{"compound": "perovskite BaTiO3:La,Ga (1 La_Ba + 1 Ga_Ti per 8 f.u.)", "system": "one special quasirandom structure relaxed to zero stress, space group R3m, pseudocubic a ≤ b ≤ c", "method": "PBEsol", "remark": "not checked against measurements", "lattice parameter a [Å]": 3.970, "lattice parameter b [Å]": 3.970, "lattice parameter c [Å]": 3.970, "formula-unit volume [Å³]": 62.58, "average bond angle at anions shared by neighboring octahedra [deg]": 173.8, "max(abs(α − 90°), abs(β − 90°), abs(γ − 90°)) [deg]": 0.1}